We ran DFT-r2SCAN on Mn12Dy(110) surface [I-4m2] (terminated by 2 Mn, with 2 Mn and 2 Mn beneath and, on the other side, DyMn2-terminated, with 2 Mn beneath) and found that its average surface formation energy is 1.71 J/m^2 and its isotropic part of the mean tensile surface stress is 0.8 N/m. When O vacancy in Sn(SeO3)2 [P21/c] (site 4e at 0.28 0.16 0.2) is calculated with r2SCAN with HSE06 band edges, the charge-state transition level (-1/-2) referenced to the VBM is 3.97 eV and the charge-state transition level (-1/-2) under the CBM is 0.98 eV. When Zn-site Ni (Ni(Zn)) in AlZnAsSe [R3m] is calculated with r2SCAN with HSE06 band edges, the emission linewidth at 300 K for hole capture by the -1 charge state is 0.24 eV. When the (110) surface of YCo2RhSi2 [Imma] (ending in half a plane of Rh over Si) is calculated with DFT-r2SCAN, the work function φ is 4.39 eV. When strontium hafnate(001) surface [Cmcm] (Sr2O2-terminated, with O beneath, from the bulk band edges) is calculated with DFT-HSE06, the EA is -0.59 eV. We ran r2SCAN+U on clinopyroxene CoCaSi2O6(110) surface (terminated by O (out of SiO2), with SiO (out of SiO2) and O beneath) and found that its outward displacement of the outermost O atoms relative to the slab centre is -0.40 angstrom. When the (100) surface of Ti3Te [I-4] (ending in Ti over Te) is calculated with DFT-r2SCAN, the E_surf is 1.49 J/m^2. When Sr on Ag's site in Ag2HgSnTe3S [Cm] (in the growth that favours it most) is calculated with r2SCAN+rVV10 with HSE06 band edges, the formation energy E_f of the defect with charge +1 for a Fermi level at the top of the valence band is 1.38 eV and the formation energy E_f of the defect with charge 0 for a Fermi level at the top of the valence band is 1.92 eV. When the (111) surface of Fe3NiN [Pm-3m] (ending in N over Fe3Ni) is calculated with DFT-r2SCAN, the work function φ is 5.74 eV. We ran DFT-r2SCAN on a random alloy of CaZrxRh1−xO3 (x = 0.5) [Pnma] and found that its average sphere-integrated spin moment magnitude per Rh atom is 0.51 μB and its average sphere-integrated spin moment magnitude per O atom is 0.06 μB. We ran DFT-r2SCAN on the (001) surface of Mo2NiB2 [Immm] (ending in half a plane of Mo over Mo) and found that its work function φ is 4.50 eV. When HoMo6Se8 [R-3] is calculated with DFT-r2SCAN, the atomic volume is 20.5 Å³ per atom. When rubidium iron pyrophosphate(010) surface [P2_1/c] (terminated by half a plane of O, with O, O, O, FePO, P, Rb, O, O, O, O, Rb, P, FePO, O, O, O and 2 O beneath) is calculated with r2SCAN+U, the occupied surface-state level above the bulk VBM is 0.51 eV, the bulk CBM minus lowest unoccupied surface-state energy is 0.40 eV and the isotropic part of the surface stress tensor (positive for tension) is 1.3 N/m. We ran DFT-r2SCAN on interstitial P (P(i)) diffusion in fluorite-type calcium fluoride (singly negative) and found that its 2D migration barrier in the (1 1 1) plane is 0.11 eV and its upper limit of the migration energy for three-dimensional diffusion is 0.39 eV. We ran DFT-r2SCAN on MnP-type molybdenum monoarsenide(001) surface [Pnma] (As-terminated, with Mo beneath) and found that its E_surf is 1.91 J/m^2. We ran DFT-r2SCAN on a dilute Si solute in AlTi8C4 [I4/m] (remark: it replaces Al) and found that its heat of solution ΔH_sol at the solubility limit is 1.07 eV and its relaxation volume ΔV_rel is -3.7 Å³ per solute atom. We ran DFT-r2SCAN on a (100)-oriented surface of tarapacaite (potassium chromate(VI)) (KO-terminated, with K beneath, from the bulk band edges) and found that its EA is 2.58 eV. When AgTl2Br2Cl [Cmc2_1] is calculated with r2SCAN+rVV10, the formation energy relative to the convex hull is 62 meV/atom, the cohesive energy of the solid is 2.84 eV/atom, the theoretical density is 6.37 g cm⁻³ and the energy of formation including the spin-orbit interaction is -0.758 eV/atom. We ran DFT-r2SCAN on barium zinc oxysulfide(010) surface [Cmcm] (S-terminated, with Ba beneath) and found that its outward displacement of the outermost S atoms relative to the slab centre is -0.01 angstrom. When Te-site Fe (Fe(Te)) in γ-tellurium dioxide is calculated with DD-RSH-CAM, the charge-state transition level (-2/-4) referenced to the VBM is 4.63 eV and the charge-state transition level (-2/-4) under the CBM is 0.55 eV. We ran r2SCAN+rVV10 with HSE06 band edges on Bi-site vanadium in guanajuatite (bismuth(III) selenide) (site 4c at 0.34 0.25 0.96) and found that its zero-phonon transition energy for electron capture by the q = +1 defect is 0.93 eV, its d_FC (electron capture, initial charge state +1) is 0.41 eV, its mean phonon energy of the q → q − 1 electron-capture transition with q = +1 is 21 meV, its lower-bound estimate of the Huang–Rhys parameter S for electron trapping in charge state +1 is 19.4, its classical barrier for nonradiative electron capture in the +1 charge state is 0.16 eV and its emission peak energy for radiative electron capture in charge state +1 is 0.52 eV. We ran DFT-HSE06 on a random alloy of SnxPt1−xSe2 (x = 0.857) [P-3m1] and found that its calculated band gap is 1.39 eV. When CaSi2B2O8(001) surface [P-1] (O-terminated, with O and O beneath, from the bulk band edges) is calculated with DFT-r2SCAN, the EA is 1.08 eV. When MgB2C2(111) surface [Cmce] (B-terminated, with C, B, C and BC beneath) is calculated with DFT-r2SCAN, the isotropic part of the surface stress tensor (positive for tension) is 0.1 N/m.